{"compound": "HfB2", "space_group": "P6/mmm", "system": "W migration by the interstitial mechanism", "method": "r2SCAN meta-GGA", "magnetic moment of W in the lowest-energy state [μB]": 0, "relaxation volume Ω_rel of the lowest-energy state [Å3]": 31.8, "shortest W–B interatomic distance in the most stable configuration [angstrom]": 1.98, "shortest W–Hf interatomic distance in the most stable configuration [angstrom]": 2.50}
{"compound": "Ir", "space_group": "Fm-3m", "system": "solute W on the (111) surface, unreconstructed, with the B step (close-packed, with a triangular microfacet), on the vicinal (332) surface with terraces 12.5 Å wide, one W per 8.1 Å of step, with W as an adatom on the terrace, in an hcp hollow", "method": "DFT (PBEsol)", "W magnetic moment [μB]": 0.0}